Simulation summary

cubic SrMgRh4 [F-43m] / r2SCAN / density of states within about 0.4 eV of the Fermi level 1.020 states/eV per atom
tetragonal ScRu2P2 (100) [I4/mmm], 7.9 Å film / PBEsol / density of states within about 0.2 eV of the Fermi level 0.520 states/eV per atom
tetragonal Sr2FeAlO6 [P4/mmm], V_O^{0} center (next to 1 Al and 1 Fe), 40-atom cell / HSE06 / density of states within about 0.4 eV of the Fermi level 0.090 states/eV per atom / spin polarisation near the Fermi level 20.36 % / largest spin moment on one atom 3.293 μB
tetragonal Sc2Ti2Sn2O (100) [I4/mmm], 6.2 Å film / HSE06 (remark: doubtful: it includes the strain energy of another functional's geometry) / surface energy 1.4 J/m²